{"compound": "N on O's site with added F near the interface of amorphous SiO2 on amorphous InGaZnO4 (model 2)", "system": "1.5 Å into the amorphous InGaZnO4 from interface 1", "method": "TASK", "remark": "one site in one model; shallow levels aren't counted; includes a wider rearrangement of the stack", "q(EF = E_VBM), a-InGaZnO4 [e]": 2, "thermodynamically stable charge state for EF at the a-InGaZnO4 CBM [e]": 0.00}
{"compound": "N substituting for O, with H added, near the a-Al2O3/a-InGaZnO4 interface", "system": "within non-crystalline InGaZnO4, 2.5 Å from interface no. 1", "method": "HSE06", "remark": "one site in one model; shallow levels aren't counted; the passivant doesn't stay bonded at the defect; includes a wider rearrangement of the stack", "q(EF = E_VBM), a-InGaZnO4 [e]": 4, "thermodynamically stable charge state for EF at the a-InGaZnO4 CBM [e]": 0.00}